1. bond scission in a free Ga(OAc) molecule yielding Ga and OAc: ωB97M-V//ωB97X-D3(BJ) (remark: not checked against measurements) bond cleavage energy at 0 K 4.75 eV
2. clean ruthenium (0001) surface, triisobutylaluminium adsorbed, 1.57 nm² surface unit cell: transition-state theory on r2SCAN+rVV10 Arrhenius parameter Ea of molecular desorption at 250 °C 3.29 eV, log₁₀ of the Arrhenius prefactor for desorption of the intact molecule, in s⁻¹, at 250 °C 20.2, log10(k_des/s⁻¹) for molecular desorption at 150 °C -18.9, log10(k_des/s⁻¹) for molecular desorption at 250 °C -11.4, log10(k_des/s⁻¹) for molecular desorption at 350 °C -6.4, log10(k_des/s⁻¹) for molecular desorption at 450 °C -2.7